| compound | case | functional | remark | most stable charge state from VBM to CBM of ML MoS$_2$ [e] |
|---|---|---|---|---|
| H interstitial near the amorphous Al$_2$O$_3$/monolayer MoS$_2$ interface | site 0.4 Å deep in the MoS$_2$ monolayer from interface 1, bound to 1 O (charge +1) or to 1 S (charge -1) | HISS | one site in one model; shallow levels aren't counted; its depth differs with its charge | 1 |
| V_N near the h-BN/1L-MoS$_2$ interface | 1.8 Å into the h-BN from interface 1 | HSE06+D3(BJ) | one site in one model; shallow levels aren't counted; includes a wider rearrangement of the stack | 1 |